According to r²SCAN, NaSO2Br (P21/m) has a calculated widest gap near the Fermi level of 1.916 eV and a calculated gap between filled and empty levels of 1.916 eV.
According to MEAM (force field), the (100) facet of TiAl3-type VPd₃ (thickness t = 7.6 Å) (remark: not the ground state) has a surface energy of 2.18 J/m2.